Computed values

Compound	Symmetry	System	Functional	Remark	Result
Y6CoSn2	P31m	-	r2SCAN	doubtful: the average over energy may be far from the value at the Fermi level itself, and can even change the other way	near-Fermi-level density of states (DOS, window half-width ≈ 0.4 eV) 1.099 states/eV per atom
hexagonal TiNi2 intermetallic	P63/mmc, #194	(10-10)-oriented surface, 12.2 Å slab	HSE06	doubtful: it includes the strain energy of another functional's geometry	surface energy per unit area 2.27 J/m2
scheelite-type yttrium vanadate	-	indium on the vanadium site, 1 of 4 replaced	LDA+U	-	total spin moment ms of the cell 2 μ_B; largest on-site spin moment 0.540 μ_B
MgLa2YO	P4/mmm	neutral Y-on-Mg antisite, 40-atom cell, from the pure elements	PET-OMAD-S (machine-learned potential)	-	E_f 0.31 eV